According to rev-vdW-DF2//r2SCAN+rVV10, EtSH adsorbed on α-cristobalite SiO2(101) with 4.9 Si-CH3 per nm² (intact molecule, surface coverage 0.61 nm^-2) (remark: not checked against measurements) has a binding energy to the surface (negative if bound) of -0.31 eV.

At the rev-vdW-DF2//r2SCAN+rVV10 level, H<sub>2</sub> on mono-H-terminated Si(100)-(2×1), both dimer atoms carrying one H each (intact molecule, surface coverage 0.85 nm^-2) (remark: not checked against measurements) shows a binding energy to the surface (negative if bound) of -0.05 eV.

At the rev-vdW-DF2//r2SCAN+rVV10 level, H2O adsorbed on bare monoclinic HfO2(-111) (coverage 0.76 per nm², intact) (remark: at best metastable, as a reacted form is lower in r2SCAN+rVV10) shows a binding energy to the surface (negative if bound) of -1.27 eV.

According to ωB97M-V//r2SCAN+rVV10, ZnCl<sub>2</sub> on the hydroxylated (0001) face of alpha-phase Al<sub>2</sub>O<sub>3</sub> bearing 15.3 bridging OH nm⁻² (intact molecule, surface coverage 0.73 nm^-2) (remark: not checked against measurements) has a binding energy to the surface (negative if bound) of -1.84 eV.